{"formula": "InGaZnO4 in the amorphous state", "case": "In atom (neighbours O at 2.04, 2.14, 2.17 and 2.51 Å; H at 1.72 Å; nearest metal Zn at 3.09 Å; 1.72 Å from the defect) at an O vacancy holding one H (charge -1; as H on metal; the missing O was bonded to 2 In and 1 Zn; nearest metals In at 1.9 Å, Zn at 2.2 Å, In at 2.2 Å, Ga at 3.3 Å and Ga at 3.6 Å)", "xc": "LAK on r2SCAN geometries", "remark": "such values missed their lab check, which had only other elements; a learned potential made the glass; it may ionize in a larger cell; metals trap two of the electrons, and in HSE06 such forms are almost never as stable as charge +1; includes a lasting rearrangement of the glass", "¹¹⁵In nuclear quadrupole coupling constant (C_Q) [MHz]": -335, "electric-field-gradient (EFG) asymmetry η": 0.72}